Simulation summary

Crystal  Symmetry  Functional  Result
CuPdSr(102) surface  Pnma, orthorhombic  DFT-r2SCAN  surface formation energy 0.8 J/m²
GdPtIn2  Cmcm  DFT-r2SCAN  atomic volume 22 Å^3/atom
LuInO3  P63cm  r²SCANh  theoretical E_g 3.2 eV
BiSb3Te3  R3m, rhombohedral  DFT-HSE06  theoretical E_g 0.0 eV
GaNi2S3  Pnma, orthorhombic  DFT-r2SCAN  calculated density 4.43 g/cm^3; energy relative to competing phases 66 meV atom⁻¹; cohesive energy 4.05 eV atom⁻¹; DOS(E_F) 0.37 per eV per atom
MgSc2N  R-3m, rhombohedral  DFT-r2SCAN  atomic volume 18 Å^3/atom
In2Ti5(401) surface  C2/m, monoclinic  DFT-r2SCAN  surface formation energy 1.7 J/m²
Cd5OS4(100) surface  I-4, tetragonal  r²SCAN+rVV10  surface formation energy 0.8 J/m²